Computed values

Within r2SCAN, ZrPbO3 (Amm2) (+1.5% uniaxial strain along [001]) is found to have a mean electron effective mass of 0.37 electron masses.